Simulation summary

Q: What does ωB97X-D3(BJ) give for gaseous MoO2(C2H5)2?
A: The dipole moment is 4.09 D.

Q: What does r2SCAN meta-GGA give for the O–vacancy complex (OAs–VGa) in zinc-blende AsGa (F-43m) (charge 0, C3v symmetry, atom: the defect's O, with 3 Ga as neighbours) (remark: a nearby empty level may soften the modes too much; another spin is lower in r2SCAN)?
A: The on-site force constant along the stiffest axis (all other atoms fixed) is 9.40 eV/Å², the second-largest eigenvalue of the single-atom Hessian (all other atoms frozen) is 9.35 eV/Å² and the self-force constant along the softest principal axis with the rest of the lattice frozen is 3.92 eV/Å².

Q: What does RPBE on r2SCAN geometries give for a substitutional Cd impurity at the W site (CdW) in Si<sub>2</sub>W (I4/mmm) (remark: not checked against measurements; may not be converged with the cell's size)?
A: The solution energy of Cd relative to bulk Cd and bulk W is 4.67 eV.

Task: estimate the HSE06 ΔSCF on r2SCAN+rVV10 geometries result for a C atom (in C11H18OTi; bonded to 3 C and Ti; one of 5 alike) of the adsorbed product of the step O-H* + O-Ti(C5Me5)(OMe)2* → (O)2Ti(C5Me5)(OMe)* + MeOH (earlier: Ti(C5Me5)(OMe)3 binds at O-H and loses OMe as MeOH) on hydroxylated (001) surface of anatase TiO<sub>2</sub> with 4.7 terminal OH groups per nm² (0.78 nm⁻² coverage) (remark: its lab check passed, but had no case like this; the real surface's full reconstruction is left out; the product may have lower forms).
Answer: E<sub>B</sub>(C 1s) (adsorbate-free surface E<sub>vac</sub> = 0, calibrated to one experimental line) 290.03 eV

Q: What does r2SCAN+rVV10 give for the band of the bend of NH bonded to two Si (mixed with the antisymmetric Si-N stretch of NH bonded to two Si; 2 modes per cell) at the reacting site after the step O-H* + HfCl4 → O-HfCl3* + HCl on β-Si<sub>3</sub>N<sub>4</sub>(0001) surface terminated with 6.0 OH and 6.0 NH per nm² (slab model with a cell area of 1.5 nm²) (remark: such values missed their lab check in r2SCAN+rVV10; the product may have lower forms)?
A: The intensity-weighted band center in the harmonic approximation is 1189 cm-1 and the ω<sub>harm</sub> (D in place of H) is 1038 cm-1.

Q: What does LAK on r2SCAN geometries give for an In atom (neighbours O at 2.07, 2.10, 2.12 and 2.20 Å; nearest metal In at 3.13 Å; 2.05 Å from the defect) with the most spin in its sphere at an O vacancy with one H 3.6 Å away (charge 0; as H on metal; the missing O was bonded to 1 In, 1 Ga and 1 Zn; the metals nearest to the vacant site are In at 1.9 Å, In at 2.0 Å, In at 2.1 Å, In at 3.3 Å and In at 3.8 Å) in non-crystalline In–Ga–Zn oxide with [In]:[Ga]:[Zn] = 2:1:2 (remark: a learned potential made the glass; this form is never the stable one in HSE06)?
A: The s-orbital spin population in the atom's PAW sphere is 0.064 electrons, the p spin population ρ<sub>p</sub> inside the atom's PAW sphere is 0.044 electrons and the d component of the site-projected spin magnetisation (PAW sphere) is 0.007 electrons.

Q: What does optB88-vdW//rev-vdW-DF2 give for SiH<sub>3</sub>SiH<sub>2</sub>* on Si-precovered Ru(10-15), 5.9 Si nm⁻² (periodic surface cell of 1.35 square nanometres) (remark: the same calculation in rev-vdW-DF2 missed its lab check on clean surfaces; an adsorbate has partly split)?
A: The formation energy w.r.t. SiH<sub>4</sub>(g) + H<sub>2</sub>(g) is -3.37 eV.

Task: estimate the r2SCAN+rVV10 result for the Nb cluster of 5 atoms on the hydroxylated α-Al<sub>2</sub>O<sub>3</sub>(0001) surface, with 15.3 bridging OH per nm² (most stable configuration found, no reaction with the surface) (remark: this method missed its lab check; may include a change of the surface itself; rests on an intact structure that is metastable against reacting with the surface).
Answer: E<sub>detach</sub> (one atom to an isolated adatom) 3.98 eV

Q: What does DD-r2SCAN give for Mn on B's site in cubic BAs (F-43m) (net spin 3 μB at charge +1 and 4 μB at charge 0) (remark: may be a broken-symmetry spin state; such barriers missed their lab check, and real ones can be far lower)?
A: The hole capture barrier from Marcus theory (initial charge state 0) is 0.00 eV.

Task: estimate the LAK on r2SCAN geometries result for an O atom (bonded to 3 Zn; 3.72 Å from the defect) at interstitial H (charge -1; as H on metal; nearest metals Zn at 1.6 Å, Zn at 1.8 Å, Zn at 3.1 Å, Zn at 3.2 Å and Ga at 3.3 Å) in amorphous oxide of Ga and Zn in the atomic ratio 1:5 (remark: such values missed their lab check; a learned potential made the glass; usually not the lowest form at this charge).
Answer: ¹⁷O quadrupolar coupling constant C_Q 4.31 MHz

Q: What does r2SCAN meta-GGA give for a freestanding NW (wire axis ∥ [2-1-10], D = 0.6 nm) of Al<sub>3</sub>Ir (P6<sub>3</sub>/mmc) (longitudinal transport at 300 K, one 8-atom Al<sub>6</sub>Ir<sub>2</sub> unit per period) (remark: not checked against measurements)?
A: The Sharvin conductance at a Fermi-level offset of -0.2 eV is 2.95 G₀, the Sharvin conductance at a Fermi-level offset of -0.1 eV is 2.99 G₀, the Sharvin conductance at a Fermi-level offset of +0.1 eV is 3.00 G₀ and the Sharvin conductance at a Fermi-level offset of +0.2 eV is 3.01 G₀.

Task: estimate the TASK result for an interfacial N dangling bond backed by two Ga and one Al, with F added, in Si<sub>3</sub>N<sub>4</sub> on the polar faces of Al<sub>0.25</sub>Ga<sub>0.75</sub>N (at a depth of 1.1 Å in Al<sub>0.25</sub>Ga<sub>0.75</sub>N, measured from interface 2 between its N face (000-1) and Si<sub>3</sub>N<sub>4</sub>) (remark: one site in one model; one charge is only metastable; a lower structure may be missing; a nearby site is lower; a lower state of another sort isn't counted; involves a charge at which the stack's own anions bond to each other; the carrier is trapped on other atoms nearby; the same calculation in HSE06 missed its lab check).
Answer: +3/+2 trap level above the Al<sub>0.25</sub>Ga<sub>0.75</sub>N valence band edge -1.25 eV

Q: What does PBEsol on HSE06 geometries give for F on O's site next to La on Zr's site in monoclinic ZrO2 (P21/c) (charge +1, spin 1/2, on the O site with 3 Zr at a mean 2.09 Å, about C1 symmetry, nucleus: Zr with 7 O at 2.03 to 2.32 Å, 3.95 Å from the atom with the most spin) (remark: a lower, rearranged state exists)?
A: The ⁹¹Zr nuclear quadrupole coupling constant (NQCC) is 23.9 MHz and the Voronoi atomic spin population ρ is 0.006 electrons.

Q: What does r2SCAN meta-GGA give for interstitial H next to interstitial H in 3C-SiC (F-43m) (3C polytype, charge 0, Cs symmetry, local vibrational mode: the 2nd highest of 5, mainly a stretch of Si-H)?
A: The isotope shift of the harmonic frequency on replacing both H atoms of the defect with D is -641.5 cm-1, the harmonic H/D frequency ratio with both H atoms of the defect replaced by D is 1.396 and the Δω<sub>harm</sub> (²⁸Si→³⁰Si, one Si at 1.47 Å from defect H) is -1.5 cm-1.

Task: estimate the rev-vdW-DF2 result for CHC(O)CCO* → CHC(C)O* + CO* on Ir(100) (remark: not checked against measurements).
Answer: reaction energy for separately adsorbed reactants and products -0.79 eV

Q: What does DD-PBE0 on HSE06 geometries give for a substitutional Ni impurity at the Sn site (NiSn) in rutile O<sub>2</sub>Sn (P4<sub>2</sub>/mnm) (charge -1, spin 3/2, about D2h symmetry, nucleus: Sn with 6 O at 2.05 to 2.09 Å, 3.67 Å from the atom with the most spin, mean of 4 alike) (remark: the ground state is unsure; the isotropic part lacks core polarization)?
A: The Fermi contact term of the ¹¹⁹Sn hyperfine interaction is 2.02 MHz and the ¹¹⁹Sn dipolar hyperfine coupling T (A∥ = a<sub>iso</sub> + 2T) is -1.35 MHz.

Task: estimate the r2SCAN meta-GGA result for vacancy-assisted Re migration in MoN (Pnma) (Mo-site substitution plus Mo vacancy, b < c < a cell convention).
Answer: net atomic charge of Re from Bader analysis, lowest-energy state 1.47 e, local magnetic moment on Re in the most stable configuration 0 μ_B, relaxation volume Ω<sub>rel</sub> of the lowest-energy state -6.2 Å³, nearest rhenium-nitrogen separation in the lowest-energy state 2.05 angstrom and nearest rhenium-molybdenum separation in the lowest-energy state 2.66 angstrom

Q: What does optB86b-vdW give for a bilayer of GaSe-type GaInS2 (S-Ga-In-S from the bottom) on PtSe2 midway between AbC AccA and AbC BaaB stacking (registry given bottom first, anions in caps, strained to a shared lattice constant a) (remark: not checked against measurements)?
A: The potential step (top vacuum minus bottom vacuum) is -271.5 mV.

Q: What does r2SCAN meta-GGA give for the P-doped Σ19(331)[1-10] symmetric tilt GB of fcc Cu (1.11 nm² per solute atom) (remark: only its sign was checked against measurements)?
A: The effect of solute on work of separation, per solute atom, Rice-Wang (positive = cohesion-enhancing, negative = embrittling), ground-state solute site on either fracture surface is -0.89 eV and the change in ideal work of separation per area, solute in its most stable free-surface site on either side is -0.13 J/m^2.

Q: What does DFT (PBEsol) give for the band of the O-H stretch of hydrogen-bonded OH2 bonded to Y (one mode per cell) at the reacting site before the step Y-O-H* + HfCl4 → Y-O-HfCl3* + HCl (earlier: YCp3 binds at O-H and loses Cp as CpH, then H2O replaces the grafted group's Cp with OH, releasing CpH (twice)) on α-cristobalite SiO<sub>2</sub>(101) with a single-silanol density of 4.9 nm⁻² (slab model with a cell area of 1.6 nm²) (remark: not checked against measurements; one OH had gained or lost an atom beforehand, which the equation doesn't show)?
A: The infrared intensity I<sub>⊥</sub> (per cell, field perpendicular to the surface plane) is 160 km/mol.

Task: estimate the harmonic transition-state theory on r2SCAN+rVV10//rev-vdW-DF2 result for the reaction Hf(CH3)2Cp2* → Hf(CH3)2(Cp)* + (Cp)* on Hf/N-terminated HfN(100) (remark: the same calculation in rev-vdW-DF2 missed its lab check on barriers; an adsorbed state has a lower form, perhaps behind a barrier; the saddle is mainly another motion than the bond's breaking).
Answer: log10 k<sub>f</sub>(200 °C) in s⁻¹ 3.7, log10 k<sub>f</sub>(300 °C) in s⁻¹ 5.2 and log10 k<sub>f</sub>(400 °C) in s⁻¹ 6.3

Task: estimate the r2SCAN meta-GGA result for La_Hf in a stack of (010)-oriented m-HfO<sub>2</sub> between (001)-oriented TiN electrodes with an O excess of 3.7 nm⁻² (monoclinic HfO<sub>2</sub> region, 5.9 Å away from the last atomic plane of the electrode at interface 1, bonded to 7×O, 9.4×10¹³ cm⁻²) (remark: one site in one model).
Answer: q at E<sub>F</sub> of the electrode -1 e, Bader electron transfer from the defect to the electrode -0.40, lanthanum Bader charge 2.13 e and shortest bond length of the La atom, to O 2.210 angstrom

Task: estimate the HSE06 hybrid DFT result for interstitial C near the interface of nitrided SiO2 on the polar faces of 4H-SiC (0.6 Å into the amorphous SiO2 from interface 2, the C face, (000-1), of 4H-SiC against nitrided SiO2, bonded to 2 C at charge +2, bonded to 1 C + 3 Si at charge -2) (remark: one site in one model; one charge is only metastable; includes a wider rearrangement of the stack; its depth differs with its charge; this method missed its lab check; includes rebonding).
Answer: vertical charge transition level (charge -2 to -1) above the valence-band maximum of 4H-SiC 2.64 eV, lattice relaxation energy following the vertical -2 → -1 transition 1.81 eV and offset ΔQ of the potential energy minima in the configuration coordinate diagram, -1/-2 7.9 amu^½ Å

Task: estimate the optB88-vdW//rev-vdW-DF2 result for Cu(cyclo[CCHCHCHCH])(P(CH3)3) adsorbed on Al/Cu-terminated η2-CuAl(001) (axes b < c < a) (remark: the same calculation in rev-vdW-DF2 missed its lab check).
Answer: E<sub>f</sub> (vs. Cu(s), CH<sub>4</sub>(g), PH<sub>3</sub>(g), H<sub>2</sub>(g)) 5.35 eV

Q: What does r2SCAN+rVV10 give for the TiN/o-Hf<sub>0.5</sub>Zr<sub>0.5</sub>O<sub>2</sub>/TiN stack in short circuit ((001)-oriented Pca2_1 film, Ti-terminated (111) electrodes) (t = 8 cation planes, cation-ordered alloy, rock-salt TiN strained to lattice-match the film, sharp single-domain model, P measured from the cubic fluorite phase, Ru substituted for the electrode metal in its first plane at the top interface, P directed away from the top interface) (remark: not checked against measurements; the film became distorted at an interface)?
A: The polarisation perpendicular to the film for its central atomic structure at E = 0, relative to Fm-3m fluorite is 45.0 μC/cm², the displacement field D in the middle of the film is 42.4 μC/cm², the relative change in out-of-plane lattice spacing from bulk to film center at the same in-plane lattice is 0.3 % and the average out-of-plane polar cation–anion displacement in the bulk is 0.29 angstrom.

Q: What does r2SCAN on HSE06 geometries give for the La–La complex (LaHf–LaHf) in zircon-type HfO<sub>4</sub>Si (charge -1, spin 1/2, about C2h symmetry, nucleus: O with 1 Si at 1.62 Å, 1 Hf at 2.11 Å and 1 La at 2.45 Å, 2.98 Å from the atom with the most spin, mean of 4 alike) (remark: in a test radical the isotropic part was over 25% off the all-electron value)?
A: The isotropic ¹⁷O hyperfine constant A<sub>iso</sub> is -1.31 MHz and the ¹⁷O dipolar hyperfine coupling T (A∥ = a<sub>iso</sub> + 2T) is -2.12 MHz.

Q: What does LAK on r2SCAN geometries give for a Ga atom (bonded to 4 O; 2.50 Å from the defect) at interstitial H (charge -1; as a hydroxyl; nearest metals Ga at 2.5 Å, Ga at 2.6 Å, In at 2.7 Å, In at 3.2 Å and Ga at 3.2 Å) in amorphous oxide of In and Ga in the atomic ratio 1:2 (remark: such values missed their lab check; a learned potential made the glass; metals trap two of the electrons, and in HSE06 such forms are almost never as stable as charge +1)?
A: The NQCC C_Q for Ga-71 is -18.3 MHz.

Q: What does PBEsol ΔSCF on r2SCAN geometries give for the Al–Ni complex (Al<sub>Si</sub>–Ni<sub>i</sub>) in diamond cubic Si (charge -1, atom: Ni with 5 Si at 2.28 to 2.37 Å and 1 Al at 2.39 Å, part of the defect) (remark: such values missed their lab check, which had only other elements; one k-point can split like atoms by about 0.3 eV)?
A: The ΔE<sub>B</sub>(Ni 2p) relative to Ni_i (q = 0) is -0.47 eV.

Task: estimate the PBEsol ΔSCF on HSE06 geometries result for an O atom (bonded to 1 H at 0.96 Å, 1 Zn at 1.92 Å and 1 In at 2.19 Å; bonded to the added H; 5.9 Å into the amorphous InGaZn4O7 from the interface) at Sn on Zn's site with added H (charge +1; 6.2 Å into the amorphous InGaZn4O7 from the interface) in a stack of amorphous Al2O3 on amorphous InGaZn4O7 (remark: atoms' shifts narrowly missed their lab check; one small model of the interface; includes a wider rearrangement of the stack).
Answer: defect-induced shift in the O 1s binding energy of the same atom 1.85 eV, initial-state contribution to the O 1s core-level shift relative to the same atom without the defect 0.94 eV and screening part of the defect-induced O 1s core-level shift (same atom, with vs. without the defect) 0.91 eV

Q: What does optB86b-vdW on r2SCAN geometries give for vacancy-assisted Fe migration in Si<sub>2</sub>Ti (Cmcm) (Ti-site substitution plus Ti vacancy, a < c < b cell convention, element-rich limits at the elemental phases or spontaneous vacancy onset, ignoring other compounds) (remark: the same calculation in r2SCAN missed its lab check; an upper bound; diffusion in real samples may be far faster)?
A: The Q with thermal equilibrium vacancies (Ti-rich limit) is 6.48 eV and the Q with thermal equilibrium vacancies (Si-rich limit) is 4.79 eV.

Q: What does HSE06 hybrid DFT give for Ti on Mo's site in free-standing monolayer MoS2 (2H) under 4% biaxial tension?
A: The q<sub>max</sub> (stable charge states) is 0.00 e and the lowest stable charge state is -1 e.

Task: estimate the DD-PBE0 on HSE06 geometries result for the Ga–H complex (Ga<sub>Hf</sub>–H<sub>i</sub>) in HfO<sub>4</sub>Zr (Pc) (polar orthorhombic phase, Hf and Zr in alternate (001) planes, charge +1, spin 1/2, about C1 symmetry, nucleus: O with 1 Hf at 2.02 Å, 1 Zr at 2.14 Å and 1 O at 2.27 Å, with the most spin) (remark: a lower, rearranged state exists).
Answer: isotropic ¹⁷O hyperfine constant A<sub>iso</sub> -40.1 MHz, ¹⁷O dipolar hyperfine coupling T (A∥ = a<sub>iso</sub> + 2T) -89.8 MHz, nuclear quadrupole coupling constant of ¹⁷O -9.61 MHz and Voronoi atomic spin population ρ 0.567 electrons